{"compound": "rhombohedral Sr₇Zr(BO₃)₆", "space_group": "R3̄", "system": "Li substitutional on Sr, frac. coords [0.04, 0.46, 0.32], Wyckoff symbol 18f", "method": "DD-RSH-CAM", "remark": "further charges may be stable", "(0/−) level relative to the valence band maximum [eV]": 2.50, "(0/−) level's depth below the conduction band minimum [eV]": 5.57}